DFT results

r²SCAN gives Ni3PtAl4 (P4/mmm) a states at the Fermi level per eV per atom of its element (Ni 3d) of 0.44, a states at the Fermi level per eV per atom of its element (Pt 5d) of 0.40 and a states at the Fermi level per eV per atom of its element (Al 3p) of 0.24. r²SCAN+rVV10 gives Hg$_{2}$MgRb$_{3}$Cl$_{9}$ (#164) a volume of 27.4 Å³/atom. r²SCAN gives Zn$_{5}$AuLa$_{2}$ (#63) a unscreened plasma energy of free electrons of 3.35 eV, a least unscreened plasma energy over polarisations of 2.49 eV, a lowest plasmon of 12.41 eV, a plasmonic quality −ε1/ε2 at 633 nm of 0.43, a sunlight absorbed by an opaque piece of 34 % and a daylight through a 10 nm film of 27 %. r²SCAN gives Ta2NbRuPt2 (Pmma) a states at Fermi level with spin-orbit coupling of 0.69 per eV per atom and a cohesive energy with spin-orbit coupling of 6.80 eV/atom. r²SCAN predicts that Zr2Ti2GaC3 (P63/mmc) has a quadrupole coupling size (Ti) of 11.0 MHz, a highest NQR line (Ti) of 2.35 MHz, a field gradient Vzz (Ga) of -15.4 ×10²¹ V/m², a field gradient's asymmetry (Ga) of 0.00, a quadrupole coupling size (Ga) of 63.5 MHz and a highest NQR line (Ga) of 31.8 MHz. r²SCAN predicts that Yb2LuBiO6 (P21/c) has a mean Bader charge (Yb) of 2.10 e, a mean Bader charge (Lu) of 2.18 e, a mean Bader charge (Bi) of 1.91 e and a mean Bader charge (O) of -1.38 e. r²SCAN+rVV10 shifted to the HSE06 gap gives InHS (#12) a computed onset above band gap of 0.10 eV, an onset of direct absorption at 10 per μm of 3.58 eV, a direct absorption at 589 nm of 0.00 per μm and an efficiency of an ideal solar cell 0.5 μm thick by direct absorption of 9.3 %. r²SCAN predicts that GaNiCo$_{2}$Sc$_{4}$ (#166) has a log moment slope with log volume of 1.23 and a hydrostatic bulk modulus of 98.4 GPa. r²SCAN + spin-orbit coupling predicts that TaScSi2O8 (I-4m2) has a valence spin splitting of 0.00 meV, a conduction spin splitting of 38 meV and a conduction spin splitting coefficient α of 0.17 eV Å. r²SCAN+rVV10 gives YPSe$_{2}$S$_{2}$ (#2) a hole mass (at 3° from the normal to the ac plane) of 0.76 m_e, a hole mass (at 14° from [101]) of 2.3 m_e and a hole mass (at 18° from [10−1]) of 17 m_e. r²SCAN gives Mo$_{5}$W$_{3}$ (#65) a reflectance (450 nm) of 58 %, a reflectance (550 nm) of 57 %, a reflectance (633 nm) of 56 % and a reflectance (650 nm) of 57 %. r²SCAN + spin-orbit coupling gives Cd$_{4}$GeSe$_{6}$ (#9) a valence spin splitting of 0.00 meV, a valence spin splitting coefficient α of 0.12 eV Å and a conduction spin splitting of 0.00 meV. r²SCAN+rVV10 gives C$_{6}$H$_{8}$O$_{4}$ (#2) a hole mass (at 17° from c) of 4.1 m_e, a hole mass (at 10° from [110]) of 5.0 m_e and a hole mass (at 29° from [1−10]) of 7.0 m_e. r²SCAN predicts that sodium trithiocarbonate (#15) has a nearest neighbours (C–S) of 1.72 Å and a nearest neighbours (Na–S) of 2.85 Å. r²SCAN predicts that CaMg6Zn6 (Immm) has a colour CIELAB (L*) of 91, a colour CIELAB (a*) of 0.00, a colour CIELAB (b*) of 0.00 and a colour CIELAB (C*) of 0.00. r²SCAN gives In$_{5}$Rh$_{6}$Sc (#65) an electrons per atom (filled shells, In 5p) of 2.0 and a band centre from the Fermi level (filled shells, In 5p) of -4.04 eV. r²SCAN predicts that BaAu2Zn2In (P-3m1) has a volume of 23.0 Å³/atom. r²SCAN predicts that NbMgF$_{6}$ (#12) has a mean Bader charge (Mg) of 1.81 e, a mean Bader charge (Nb) of 2.77 e and a mean Bader charge (F) of -0.76 e. r²SCAN predicts that Na3LiZr2O6 (C2/m) has a quadrupole coupling size (Zr) of 18.3 MHz and a highest NQR line (Zr) of 5.49 MHz. r²SCAN gives Sn$_{2}$In$_{2}$O$_{7}$ (#227) a bulk over shear modulus of 2.31, a longitudinal sound speed of 6.41 km/s, a transverse sound speed of 3.36 km/s, a mean sound speed of 3.75 km/s, a Debye temperature of 486 K and a minimum lattice thermal conductivity of 1.4 W/(m K). r²SCAN predicts that Zn$_{17}$NbSc (#160) has an interband ε2 (3 eV) of 30 and an interband ε2 (5 eV) of 6.2. r²SCAN+U gives MnDy$_{2}$BaO$_{5}$ (#62) a formation energy of -3.32 eV/atom. r²SCAN + spin-orbit coupling gives wurtz-kesterite SnZnLi$_{2}$Se$_{4}$ a r2SCAN gap with the coupling of 1.97 eV. Measurements on SnZnLi2Se4 (Pc) find a band gap of 2.0 eV (monoclinic). r²SCAN predicts that WDyO$_{4}$Br (#2) has an elastic constant (C44) of 14.0 GPa, an elastic constant (C55) of 27.0 GPa, an elastic constant (C66) of 16.5 GPa, an elastic constant (C14) of -3.9 GPa, an elastic constant (C15) of 6.1 GPa and an elastic constant (C16) of 6.3 GPa.